Simulation summary

| Crystal | Symmetry | Theory | Bulk elastic modulus [GPa] |
|---|---|---|---|
| orthorhombic Sc₃GaS₂ | Immm, no. 71 | DFT (r2SCAN) | 91 |